ωB97X-D3(BJ) run on gas-phase protolysis MoH2Cp2 + N2H4 → MoH(NH2NH)Cp2 + H2 finished: r(Mo–N) for the bond formed in the first product = 2.04 angstrom, Mayer bond index for the Mo-N bond formed in the first product = 1.01, first product's Hirshfeld charge on molybdenum = 0.47 e, bond length d_H-H (new bond in product 2) = 0.76 angstrom, MBO(H–H) for the new bond in product 2 = 1.00